crystal  system  functional  remark  C 1s binding energy (referenced to the vacuum level of the adsorbate-free surface, calibrated to one measured line) [eV]
hydroxylated anatase TiO2(001), with 4.7 terminal OH per nm²  C atom (bonded to 2 H and 2 C; one of 2 alike) of intact adsorbed BuPO3H2, coverage 0.78 per nm²  PBEsol ΔSCF on r2SCAN+rVV10 geometries  its lab check passed, but had no case like this; the real surface's full reconstruction is left out  290.46
hydroxylated (0001) surface of α-Al2O3 with a bridging OH density of 15.3 nm⁻²  C atom (in a molecule with no bond to the surface; bonded to O and 2 C; one of 6 alike) of intact adsorbed Ir(acac)3, coverage 0.73 × 10¹⁴ cm⁻²  PBEsol ΔSCF on r2SCAN+rVV10 geometries  its lab check passed, but had no case like this  290.96
clean (-111) face of HfO2 in the monoclinic phase  C atom (in C3H7O; bonded to H, O and 2 C) of the adsorbed product of the step Ti(OiPr)4 → Ti(OiPr)3* + OiPr*, coverage 0.76 × 10¹⁴ cm⁻²  r2SCAN ΔSCF on r2SCAN+rVV10 geometries  its lab check passed, but had no case like this; the product may have lower forms  291.20
dried amorphous SiO2, with strained, exposed Si and 1.4 free OH per nm²  C atom (bonded to H, 2 C and Mg; C-C 1.42 Å, C-Mg 2.33 Å; one of 5 alike) of intact adsorbed MgCp2, coverage 0.69 per nm²  HSE06 ΔSCF on r2SCAN+rVV10 geometries  its lab check passed, but had no case like this; one small patch, and a learned potential made the glass; the surface is metastable, as it has a lower form; partly dissociated, with a bond stretched by over 18%; at best metastable, as a reacted form is lower  290.35
OH/NH-terminated β-Si3N4(0001) with 6.0 OH nm⁻² and 6.0 NH nm⁻²  C atom (in C11H24N3Zr; bonded to 3 H and N; one of 6 alike) of reacted ZrCp(NMe2)3 (turned into C11H24N3Zr (with H from the slab, on O)), coverage 0.67 × 10¹⁴ cm⁻²  PBEsol ΔSCF on r2SCAN+rVV10 geometries  its lab check passed, but had no case like this; the surface is metastable, as it has a lower form; other products may be lower  290.61